HSE06-D3(BJ)//r²SCAN+rVV10 predicts that the etch step *NH + HCl(g) → Cl (on 1 Ga) + *NH-H (HCl splitting its H-Cl bond) on GaN(10-10), with one OH on each top Ga and one H on each top N (0.99 nm² cell) has a computed energy gap Eg of the thin slab with its surface states prior to the reaction of 3.84 eV, an E_HOMO − E_vac of the slab before reaction of -7.14 eV, a lowest unoccupied level of the slab relative to the vacuum level before reaction of -3.30 eV, a computed thin-slab E_gap incl. surface states after reaction and desorption of any volatile product of 3.83 eV, a top of the slab's occupied states relative to vacuum at the end of the step, with any evolved gas removed of -7.48 eV and a lowest unoccupied eigenvalue of the reacted slab, referenced to the vacuum level, with no gas-phase products present of -3.64 eV.

HSE06-D3(BJ)//r²SCAN+rVV10 predicts that the etch step (*O)SiF3 + HCl(g) + NH3(g) → *OH + NH3(g) + SiClF3(g) (HCl breaking the last Si-O back bond, with NH3 as the proton's relay; once the site has reacted with 2 HF) on amorphous SiO2 surface with a coverage of 4.1 OH/nm² (four-coordinate Si site, Si-F = 1.56/1.57/1.57 Å and Si-O = 1.60 Å in the initial state, 1.60 Å bond dissociates, 1.45 nm² periodic cell) (remark: one patch of a glass that a learned potential made; one site of one small amorphous model; the saddle covers only a later part of the step; the surface is metastable, as it has a lower form) has a computed energy gap Eg of the thin slab with its surface states at the transition state of 7.33 eV.

r²SCAN+rVV10 gives the etch step (*Si)(*SiF)2SiF + H2O(g) + H2O(g) → (*Si)(*SiF)2Si(OH) + HF(g) + H2O(g) (H2O replacing F, with a second H2O as the proton's relay) on slab of Si(110) whose top-layer atoms are each capped with one F (1.25 nm² surface cell) (remark: its k-points omit Γ, so the gap may be too wide) a computed energy gap Eg of the thin slab with its surface states prior to the reaction of 2.00 eV, a computed energy gap Eg of the thin slab with its surface states at the transition state of 1.94 eV and a computed thin-slab E_gap incl. surface states after reaction and desorption of any volatile product of 1.99 eV.

r²SCAN+rVV10 gives the etch step (*N)2(*NH)Zr(NH2) + HCl(g) → (*N)2(*NH)ZrCl + NH3(g) (HCl replacing NH2; Zr in place of the reacting Si atom; the site also has a dative bond to *NH) on β-Si3N4(0001) with NH2 and NH coverages of 6.0 and 6.0 nm⁻² (1.50 nm² surface cell) (remark: the saddle covers only a later part of the step; the saddle may be that of another motion) a computed energy gap Eg of the thin slab with its surface states at the transition state of 3.56 eV.

HSE06-D3(BJ)//r²SCAN+rVV10 predicts that the etch step (*Ge)3GeCl + NH3(g) → (*Ge)3Ge(NH2) + HCl(g) (NH3 replacing Cl) on slab of Ge(111) whose top-layer atoms are each capped with one Cl (1.25 nm² surface cell) (remark: its k-points omit Γ, so the gap may be too wide; other bonds change too) has a computed thin-slab E_gap incl. surface states after reaction and desorption of any volatile product of 1.74 eV, a top of the slab's occupied states relative to vacuum at the end of the step, with any evolved gas removed of -6.34 eV and a lowest unoccupied eigenvalue of the reacted slab, referenced to the vacuum level, with no gas-phase products present of -4.60 eV.

HSE06-D3(BJ)//r²SCAN+rVV10 predicts that the reaction AlMe3 → AlMe2* + Me* (dissociative adsorption) on bare α-Al2O3(0001) (1.37 nm² supercell) (remark: the path is probably at a poor site) has a computed thin-slab band gap including surface states with the products adsorbed of 5.26 eV.

r²SCAN+rVV10 predicts that the etch step (*Si)SiH3 + H(g) → *Si• + SiH4(g) (H• breaking the last Si-Si back bond; once the site has reacted with 2 H2) on Si0.5Ge0.5(100)-(2×1), with one H on each dimer atom (at a site with one Si that starts bonded to H at 1.48, H at 1.49, H at 1.49 and Si at 2.35 Å, whose 2.35 Å bond breaks, 1.22 nm² cell) (remark: its k-points omit Γ, so the gap may be too wide; one random arrangement of the alloy) has a computed energy gap Eg of the thin slab with its surface states prior to the reaction of 1.80 eV.

HSE06-D3(BJ)//r²SCAN+rVV10 predicts that the reaction OH* + N2H4 → NHNH2* + H2O (surface group's replacement) on amorphous InGaZnO4 surface with 6.9 OH groups per square nanometer (1.16 nm² supercell) (remark: one patch of a glass that a learned potential made) has a computed initial band gap Eg of the thin slab with its surface states of 3.01 eV, an E_HOMO − E_vac of the slab before the reaction step of -6.69 eV, a slab LUMO energy relative to vacuum before the reaction step of -3.68 eV, a computed band gap Eg of the thin slab with surface states at the transition-state geometry of 2.95 eV, a computed energy gap of the reacted thin slab including surface states once any gaseous product has left of 2.96 eV and a top of the slab's occupied states referenced to vacuum after the step once any gaseous product has left of -5.97 eV.